Sr3YO [Pm-3m] by SevenNet-l3i5 (machine-learned potential) (remark: without LO-TO splitting) → highest-frequency Γ mode without LO–TO splitting 132 cm^-1
HfPtAu2 [P4/mmm] by SevenNet-0 (machine-learned potential) (remark: without LO-TO splitting) → highest-frequency Γ mode without LO–TO splitting 127 cm^-1
Cs2SeSO5 [P1] by DFT-PBEsol (remark: without LO-TO splitting) → highest-frequency Γ mode without LO–TO splitting 1079 cm^-1
Mo2CoB2 [Immm] by PET-OMAD-S (machine-learned potential) (remark: without LO-TO splitting) → highest-frequency Γ mode without LO–TO splitting 628 cm^-1